DFT results

[HSE06] KGaGeS4 (I-4): calculated band-gap energy = 3.97 eV